{"formula": "Ti6NiGe2", "sg": "#189", "xc": "r²SCAN", "ħω_p [eV]": 1.49, "root mean square (RMS) electron velocity on the Fermi surface [×10⁵ m/s]": 1.51, "interconnect figure of merit ρλ [×10⁻¹⁶ Ω m²]": 38.7, "min. plasma freq. [eV]": 1.32, "highest plasma frequency ω_p in any direction [eV]": 1.78, "product of resistivity and electron mean free path along the most favourable axis [×10⁻¹⁶ Ω m²]": 26.7}
{"formula": "Mn(AsF6)2", "sg": "#2", "xc": "r2SCAN+U+rVV10", "∂E_g/∂p [meV/GPa]": -41.7, "calculated band-gap deformation potential dE_g/d ln V [eV]": 1.01, "calculated direct-gap volume deformation potential a_V [eV]": 0.99, "normalized volume derivative of the magnetic moment, (V/M)(dM/dV)": 0.00, "bulk modulus of elasticity [GPa]": 24.3}
{"formula": "WSi2O6", "sg": "#15", "xc": "r2SCAN+U", "volume [Å³ per atom]": 12.3}
{"formula": "beta-AgVO3", "sg": "#8", "xc": "HSE06", "calculated electronic band gap [eV]": 2.85}
{"formula": "Ti2CoPt9", "sg": "#123", "xc": "r²SCAN", "Fermi-level DOS including spin-orbit effects [per eV per atom]": 0.59, "spin-orbit-corrected cohesive energy E_coh [eV/atom]": 5.68}
{"formula": "CeScI6", "sg": "#162", "xc": "r2SCAN+rVV10", "formation energy from the elements [eV/atom]": -1.48}
{"formula": "CsK2AgCl4", "sg": "Cmcm", "xc": "HSE06", "calculated smallest direct band-gap energy E_g,dir [eV]": 4.81, "calculated band gap including spin-orbit coupling [eV]": 4.74}
{"formula": "Bi2ZnSnO6", "sg": "#14", "xc": "r²SCAN", "effective hole mass 26° away from the [101] direction [m_e]": 2.0, "m*_h,b [m_e]": 3.7, "effective hole mass 10° away from the [10−1] direction [m_e]": 4.0}
{"formula": "Ba3Sb2Se7", "sg": "#15", "xc": "r2SCAN+rVV10", "elastic stiffness C11 [GPa]": 46.4, "elastic stiffness C12 [GPa]": 10.9, "elastic stiffness C13 [GPa]": 10.6, "elastic stiffness C22 [GPa]": 57.0, "elastic stiffness C23 [GPa]": 12.3, "elastic stiffness C33 [GPa]": 54.7}
{"formula": "Cu3Ag5", "sg": "#99", "xc": "r²SCAN", "intensity reflection coefficient at 450 nm [%]": 59, "intensity reflection coefficient at 550 nm [%]": 78, "intensity reflection coefficient at 633 nm [%]": 91, "intensity reflection coefficient at 650 nm [%]": 92}
{"formula": "CsNaNiH6", "sg": "#149", "xc": "r2SCAN shifted to the HSE06 gap", "long-wavelength refractive index": 1.71, "high-frequency dielectric constant": 2.92, "n at 589 nm": 1.75, "long-wavelength Δn": 0.030, "birefringence at a wavelength of 589 nm": 0.034, "reciprocal dispersive power": 22}
{"formula": "K3Ca2TcO6", "sg": "#12", "xc": "r2SCAN shifted to the HSE06 gap", "threshold energy for direct absorption of 10 per micrometer [eV]": 1.87, "limiting efficiency of a 0.5-micrometre-thick solar cell based on the direct absorption spectrum [%]": 11.8}